crystalline HfV on amorphous HfSiO4 with 2 O/nm² between them; r2SCAN (remark: a learned potential made the glass; this method failed its lab check); WF_eff: 3.924 eV
crystalline Re/a-HfO$_2$ stack, interfacial oxygen 2 nm⁻²; r2SCAN (remark: a learned potential made the glass; this method failed its lab check); WF_eff: 4.406 eV
crystalline Zr3MoN4 on amorphous HfO2; r2SCAN (remark: a learned potential made the glass; this method failed its lab check); WF_eff: 3.477 eV
Pb$_3$Mo/a-HfO$_2$ stack; r2SCAN (remark: a learned potential made the glass; this method failed a lab check: effective work function on HfO₂); WF_eff: 4.131 eV
AlCu/a-SiO$_2$ stack; r2SCAN (remark: a learned potential made the glass); WF_eff: 4.118 eV; Φ$_m$,vac (separated metal slab): 4.355 eV; unrelaxed W$_{sep}$: 0.535 J/m2
crystalline Mo$_3$ZrN$_4$/a-ZrO$_2$ stack; r2SCAN (remark: a learned potential made the glass; this method failed its lab check); WF_eff: 3.598 eV
largely disordered Sc$_3$Ir/a-Al$_2$O$_3$ stack, interfacial oxygen 2 nm⁻²; r2SCAN (remark: a learned potential made the glass; this method failed its lab check); WF_eff: 3.606 eV
crystalline NbTaN$_2$/a-HfO$_2$ stack; r2SCAN (remark: a learned potential made the glass; this method failed its lab check); WF_eff: 3.640 eV
crystalline Nb3HfN4 on amorphous Al2O3 with 2 O/nm² between them; r2SCAN (remark: a learned potential made the glass; this method failed its lab check); WF_eff: 4.418 eV
crystalline NbN on amorphous HfSiO4 with 4.5 O/nm² between them; r2SCAN (remark: a learned potential made the glass; this method failed its lab check); WF_eff: 5.069 eV
Re$_3$Ti/a-ZrO$_2$ stack; r2SCAN (remark: a learned potential made the glass; this method failed a lab check: effective work function on HfO₂); WF_eff: 4.030 eV
crystalline Ti$_3$ZrC$_4$/a-HfO$_2$ stack, interfacial oxygen 4.5 nm⁻²; r2SCAN (remark: a learned potential made the glass; this method failed its lab check); WF_eff: 3.620 eV